Task: estimate the PBEsol result for tetragonal La2Cu2Sb2N (I4/mmm).
Answer: lowest zone-center optical phonon frequency (negative if imaginary) 58.11 cm-1

Q: What does SOGGA give for hexagonal Zr2Nb (P6/mmm) (on the lattice of HfZr2)?
A: The lowest zone-center optical phonon frequency (negative if imaginary) is -64.65 cm-1.

Task: estimate the PET-OMat-S (machine-learned potential) result for BaTl2As2 (R-3m).
Answer: lowest zone-center optical phonon frequency (negative if imaginary) 34.42 cm-1

Task: estimate the PET-OMat-S (machine-learned potential) result for orthorhombic Co2Y2Mg (Immm) (at 1.5 GPa).
Answer: lowest zone-center optical phonon frequency (negative if imaginary) 124.3 cm-1